Calculated properties

β-Si3N4(0001) with 6.0 NH2 and 6.0 NH per nm², band of the scissor of CH2 bonded to two C (one mode per cell) at the reacting site after the step N-H* + Ru(EtCp)(dmpd) → N-Ru(EtCp)* + Hdmpd (dmpd = 2,4-dimethylpentadienyl), 1.5 nm² cell
functional: r2SCAN+rVV10
remark: not checked against measurements; the product may have lower forms
infrared intensity I_⊥ (per cell, field perpendicular to the surface plane): 0.3 km/mol

clean Mo(110) surface, band of the rock of CH2 bonded to C and Ru (mixed with the rock of CH3 bonded to C; C-C stretch of CH3 bonded to C; the higher in wavenumber of 2 such; one mode per cell) at the reacting site after the step Ru(dmbd)(CO)3 → Ru(dmbd)(CO)2* + CO* (dmbd = 2,3-dimethylbutadiene), cell area 1.1 nm²
functional: r2SCAN+rVV10
remark: not checked against measurements; the product may have lower forms
infrared intensity I_⊥ (per cell, field perpendicular to the surface plane): 0.2 km/mol

α-cristobalite SiO2(101) with 4.9 single silanols per nm², band of the rock of CH3 bonded to Si (mixed with the antisymmetric Si-C stretch of CH3 bonded to Si; the 2nd highest in wavenumber of 3 such; 2 modes per cell) at the reacting site before the step O-SiMe3* + GaMe3 → O-GaMe2* + SiMe4 (earlier: SiMe3(NMe2) binds at O-H and loses NMe2 as HNMe2), 1.6 nm² cell
functional: DFT (PBEsol)
remark: not checked against measurements; rough, from few k-points
IR band intensity per simulation cell (sum over both field directions parallel to the surface): 97 km/mol

(2×1)-reconstructed Si(100) surface with each dimer atom capped by a single H, band of the bend of SiH bonded to three Si (10 modes per cell) at the reacting site before the step Si-H* + Hf(MeCp)2Me(OMe) → Si-Hf(MeCp)2(OMe)* + CH4, cell area 1.2 nm²
functional: rev-vdW-DF2
remark: not checked against measurements
infrared intensity I_⊥ (per cell, field perpendicular to the surface plane): 1.0 km/mol

a-InGaZnO₄ terminated by OH at an areal density of 6.9 nm⁻², band of the wag of SiH2 bonded to two O (mixed with the Si-O stretch of OH bonded to Si; one mode per cell) at the reacting site after the step O-SiH3* + H2O → O-SiH2(OH)* + H2 (earlier: SiH3(NiPr2) binds at O-H and loses NiPr2 as HNiPr2), cell area 1.2 nm²
functional: r2SCAN+rVV10
remark: not checked against measurements; one small patch, and a learned potential made the glass; the product may have lower forms
infrared intensity I_⊥ (per cell, field perpendicular to the surface plane): 0.0 km/mol

adsorbate-free Ge(100) with tilted dimers in a p(2×2) arrangement, band of the Ge-Cl stretch of Cl bonded to Ge (one mode per cell) at the reacting site after the step MoO2Cl2 → MoO2Cl* + Cl*, cell area 1.3 nm²
functional: DFT (PBEsol)
remark: not checked against measurements; the product may have lower forms
infrared intensity I_⊥ (per cell, field perpendicular to the surface plane): 4.7 km/mol

clean Ru(0001) surface, band of the Ru-F stretch of F bonded to Ru and W (mixed with the Ru-W stretch of W bonded to four F and three Ru; one mode per cell) at the reacting site before the step WF4* → WF3* + F* (earlier: WF6 dissociates at its bond to F, then the fragment gives F to the face), cell area 1.0 nm²
functional: rev-vdW-DF2
remark: not checked against measurements
infrared intensity I_⊥ (per cell, field perpendicular to the surface plane): 6.6 km/mol

4H-SiC(0001) with one Si–OH bond at every outermost Si atom, band of the Si-O stretch of OH bonded to Si (the higher in wavenumber of 2 such; one mode per cell) at the reacting site before the step O-H* + Hf(NMe2)4 → O-Hf(NMe2)3* + HNMe2, cell area 1.0 nm²
functional: DFT (PBEsol)
remark: not checked against measurements; an idealized termination; rough, from few k-points
IR band intensity per simulation cell (sum over both field directions parallel to the surface): 25 km/mol

bare Rh(111), band of the antisymmetric C-H stretch of CH3 bonded to Al (2 modes per cell) at the reacting site after the step AlMe3 → AlMe2* + Me*, 1.0 nm² cell
functional: rev-vdW-DF2
remark: not checked against measurements; the product may have lower forms
infrared intensity I_⊥ (per cell, field perpendicular to the surface plane): 0.5 km/mol

hydroxylated α-Al₂O₃(0001) slab bearing 15.3 bridging OH per square nanometer of surface, band of the Si-N stretch of N bonded to two C and Si (one mode per cell) at the reacting site before the step O-H* + O-SiMe2(NMe2)* → (O)2SiMe2* + HNMe2 (earlier: SiMe2(NMe2)2 binds at O-H and loses NMe2 as HNMe2), cell area 1.4 nm²
functional: r2SCAN+rVV10
remark: not checked against measurements; less sure, as it couples to atoms that were held
infrared intensity I_⊥ (per cell, field perpendicular to the surface plane): 5.9 km/mol

GaAs(110), with one OH on each top Ga and one H on each top As, band of the antisymmetric deformation of CH3 bonded to Si (6 modes per cell) at the reacting site after the step O-H* + SiMe3(NMe2) → O-SiMe3* + HNMe2, 1.4 nm² cell
functional: DFT (PBEsol)
remark: not checked against measurements; the product may have lower forms; rough, from few k-points
IR band intensity per simulation cell (sum over both field directions parallel to the surface): 13 km/mol

H-terminated diamond(111) (one H per surface C atom), band of the symmetric N-C stretch of CH3 bonded to N (mixed with the motion of the slab's own bonds; 4 modes per cell) at the reacting site after the step C-H* + Hf(NMe2)4 → C-Hf(NMe2)3* + HNMe2, cell area 0.9 nm²
functional: r2SCAN+rVV10
remark: not checked against measurements; the product may have lower forms; less sure, as it couples to atoms that were held
infrared intensity I_⊥ (per cell, field perpendicular to the surface plane): 20 km/mol